First-principles data

| crystal | symmetry | theory | ΔH_f [eV per atom] |
|---|---|---|---|
| SnCd2O4 | Pbam, No. 55 | PBE0 | -1.4 |